Simulation summary

formula, symmetry, case, functional, remark, net moment [μB per atom], experiment
IrCo2Ni, P4/mmm, 8 GPa, PBE, doubtful, 0.96, -
CaFeCO2, P4/mmm, -, PBE, -, 0.34, -
L10 CoNi, -, 15 GPa, r2SCAN, -, 1.26, "Co0.5Ni0.5 (alloy, fcc, Fm-3m) at ambient pressure: saturation moment per atom 1.173 μB (298 K)"
MoNi2Sn, Fm-3m, -, PBE, -, 0.31, -
BiMnNi2O6, R3, -, PBE+U, -, 0.20, -
Li3FeN2, Ibam, 4 GPa, r2SCAN, -, 0.28, -
MgFeClBr3, -, "two-dimensional structure, uniaxially strained in-plane by +4%, normal to a shortest lattice vector", WC, -, 0.67, -
CoPt2Ni, P3m1, (0001)-plane biaxial strain: +3%, WC, -, 0.83, -